Calculated properties

Ni4RuZn5 in Pmmm | r²SCAN | magnetic moment: 0.00 μ_B/atom
RhCu in R-3m | r²SCAN | n(Rh 4d) per atom summed over filled states: 8.3 | occupied Rh 4d band center relative to the Fermi level: -2.73 eV | n(Cu 3d) per atom summed over filled states: 9.7 | occupied Cu 3d band center relative to the Fermi level: -2.66 eV